Simulation summary

initially bare Si(111), with adatoms and rest atoms (2×2), after adsorbing 3.9 H per nm², removal of one surface atom as SiH4(g), 1.53 nm² cell
functional: HSE06//r2SCAN+rVV10
remark: not checked against measurements; an upper bound
energy cost of removal at the easiest site found, with any ligands abstracted from the surface: 4.57 eV

initially bare α-Al2O3(0001) slab carrying 10.2 adsorbed HF per nm², removal of one surface atom as H2O(g), surface unit cell of 1.37 nm²
functional: RPBE//r2SCAN+rVV10
remark: not checked against measurements; a rebuilt layer, which a real surface needn't reach; an upper bound
energy cost of removal at the easiest site found, with any ligands abstracted from the surface: 0.65 eV

rearranged amorphous SiO2 with free OH groups after adsorption of 2.8 HF/nm², removal of one surface atom as H2O(g), surface unit cell of 1.45 nm²
functional: r2SCAN+rVV10
remark: not checked against measurements; a rebuilt layer, which a real surface needn't reach; an upper bound; one patch of a glass that a learned potential made
energy cost of removal at the easiest site found, with any ligands abstracted from the surface: 0.59 eV

bare InP(110) following chlorine adsorption, 5.4 × 10¹⁴ cm⁻² Cl added, removal of one surface atom as PCl3(g), surface unit cell of 1.47 nm²
functional: HSE06//r2SCAN+rVV10
remark: not checked against measurements; a rebuilt layer, which a real surface needn't reach; an upper bound
energy cost of removal at the easiest site found, with any ligands abstracted from the surface: 2.83 eV

initially clean Cu(110) after adsorption of 5.6 F atoms per nm², removal of one surface atom as CuF2(g), surface unit cell of 0.72 nm²
functional: RPBE//r2SCAN+rVV10
remark: not checked against measurements; an upper bound
energy cost of removal at the easiest site found, with any ligands abstracted from the surface: 2.92 eV

initially clean Al(110) after adsorption of 4.4 I atoms per nm², removal of one surface atom as Al(g), surface unit cell of 0.90 nm²
functional: r2SCAN+rVV10
remark: not checked against measurements; an upper bound
energy cost of removal at the easiest site found, with any ligands abstracted from the surface: 4.00 eV

initially bare Ag(100), after adsorbing 6.0 Br per nm², removal of one surface atom as AgBr(g), 1.33 nm² cell
functional: r2SCAN+rVV10
remark: not checked against measurements; an upper bound
energy cost of removal at the easiest site found, with any ligands abstracted from the surface: 3.60 eV

Si0.5Ge0.5(100)-(2×1), with one H on each dimer atom, after adsorbing 3.3 HCl per nm², removal of one surface atom as SiCl4(g), surface unit cell of 1.23 nm²
functional: HSE06//r2SCAN+rVV10
remark: not checked against measurements; a rebuilt layer, which a real surface needn't reach; an upper bound; one random arrangement of the alloy
energy cost of removal at the easiest site found, with any ligands abstracted from the surface: -0.07 eV

O-decorated MoS2 single layer, 8.6 O adatoms per nm², removal of one surface atom as SO2(g), surface unit cell of 1.40 nm²
functional: RPBE//r2SCAN+rVV10
remark: not checked against measurements; a rebuilt layer, which a real surface needn't reach; an upper bound; its electronic state is in doubt
energy cost of removal at the easiest site found, with any ligands abstracted from the surface: -0.53 eV

initially clean Pt(111) after adsorption of 7.5 Cl atoms per nm², removal of one surface atom as PtCl2(g), surface unit cell of 0.80 nm²
functional: RPBE//r2SCAN+rVV10
remark: not checked against measurements; an upper bound
energy cost of removal at the easiest site found, with any ligands abstracted from the surface: 1.58 eV

structurally rearranged, initially clean (001) face of monoclinic HfO2 that has adsorbed 5.7 HCl molecules per square nanometer, removal of one surface atom as H2O(g), surface unit cell of 1.05 nm²
functional: rev-vdW-DF2//r2SCAN+rVV10
remark: not checked against measurements; a rebuilt layer, which a real surface needn't reach; an upper bound
energy cost of removal at the easiest site found, with any ligands abstracted from the surface: 1.38 eV

initially bare Ge(100), with buckled dimers (p(2×2)), after adsorbing 4.7 H per nm², removal of one surface atom as GeH4(g), 1.28 nm² cell
functional: RPBE//r2SCAN+rVV10
remark: not checked against measurements; an upper bound
energy cost of removal at the easiest site found, with any ligands abstracted from the surface: 2.88 eV